compound & system & method & remark & quadrupole coupling C_Q of ¹⁷O [MHz] \\
\hline
a-InGaZnO (In:Ga:Zn = 10:1:1) & O atom (bonded to 4 In; 2.82 Å from the defect) at an O vacancy holding one H (charge +1; as H on metal; the missing O was bonded to 2 In and 1 Ga; nearest metals Ga at 2.0 Å, In at 2.4 Å, In at 2.7 Å, In at 3.1 Å and In at 3.3 Å) & HSE06 on r2SCAN geometries & such values missed their lab check; a learned potential made the glass & -2.87 \\